Computed values

crystal & system & theory & remark & log10[uptake rate on Cu(111) / uptake rate on SiO$_2$] at 250 °C \\
\hline
bare Cu(111) versus amorphous SiO2 with 4.1 OH per nm² & initial uptake of MoCl5 after the inhibitor (dimethylamino)trimethylsilane (100 Pa; a full layer wherever it stays), precursor at 10 Pa & transition-state theory on rev-vdW-DF2//r2SCAN+rVV10 (no better than guessing on published processes) & this method missed its lab check on sticking probabilities; first steps on ideal surfaces, not a film's selectivity; one patch of a glass that a learned potential made; the slab has a lower form; this approach missed its lab check on selectivity & 17.3 \\